Crystal  Symmetry  Case  Method  Remark  Surface energy γ [J/m²]
BaSb₂O₆ (barium antimonate)  P-31m, no. 162  (10-12)-oriented surface  r2SCAN+rVV10  -  1.0
MgCu₄In(331) slab  F-43m, no. 216  -  r²SCAN  -  1.4
Cd₃Te₂Se(010) slab  Imm2, no. 44  -  r2SCAN+rVV10  -  0.4
orthorhombic gadolinium scandate(121) slab  -  -  r²SCAN  -  1.3
Fe₇Co₂(10-10) slab  P-3m1, no. 164  -  r²SCAN  -  2.8
NbCuSi₂(113) slab  P4/nmm, no. 129  -  r²SCAN  -  2.1
TlAlF₄ (thallium tetrafluoroaluminate)  P4/mmm, no. 123  (001)-oriented surface  r2SCAN+rVV10  may be polar  2.1
K₂SrTi₁₀O₂₂(100) slab  Cm, no. 8  -  r²SCAN  -  0.9
double perovskite Ba₂NiMoO₆(210) slab  -  -  r2SCAN+U  -  1.1
Ba4Nb25O40  P2/m  (100) surface  r²SCAN  -  1.1
Hf₄NbGe₄(100) slab  Pnma, no. 62  -  r²SCAN  -  2.0
CdBeSe₂(110) slab  I-42d, no. 122  -  r²SCAN  -  0.4
Mo₂MnB₂(211) slab  P4/mbm, no. 127  -  r²SCAN  -  3.1
hydrogen chloride phase III(110) slab  -  -  r2SCAN+rVV10  -  0.1
Ti6C3O2  C2/m  (131) surface  r²SCAN  -  1.8
LaAu2Al3  P6/mmm  (11-20) surface  r²SCAN  -  1.2
AgGeON(121) slab  Pmc2₁, no. 26  -  r²SCAN  may be polar  1.3
Y₃ScO₆(11-23) slab  R-3, no. 148  -  r²SCAN  -  1.4
In₆Se₇(102) slab  P2₁/m, no. 11  -  r2SCAN+rVV10  -  0.4
Hf₆NiSn₂(21-30) slab  P-62m, no. 189  ISPIN = 1  r²SCAN  -  1.9
HgBi2  P-3m1  (10-13) surface  PBEsol  -  0.4
AgMn₃Cl₈(001) slab  C2/m, no. 12  -  r2SCAN+rVV10  -  0.1
Hf₃Al₃C(100) slab  Fd-3m, no. 227  -  r²SCAN  -  2.1
Mg₂ZnSe₂S(310) slab  Cmc2₁, no. 36  -  r²SCAN  -  0.5
LaHg₂(10-12) slab  P6/mmm, no. 191  -  r²SCAN  -  0.8
Y₄Zr₃O₁₂(20-1) slab  P-1, no. 2  -  r²SCAN  -  1.2
BaSc₂F₈(11-1) slab  C2/m, no. 12  -  r²SCAN  may be polar  1.3
Zr₃Rh(310) slab  I-42m, no. 121  -  r²SCAN  -  1.8
MgZnSi₂P₄(100) slab  I-4, no. 82  -  r²SCAN  -  1.1
langasite-type BTGS(10-10) slab  -  -  r²SCAN  -  1.1
Sc₈C₃N(0001) slab  R-3m, no. 166  -  r²SCAN  -  1.3
Y₆FeBi₂(0001) slab  P-62m, no. 189  -  r²SCAN  -  1.1